Simulation summary

claudetite (As2O3) [P21/c]
functional: vdW-DF2
heat of formation: -1.29 eV/atom
measured: formation enthalpy -664 kJ/mol (monoclinic, 298.15 K)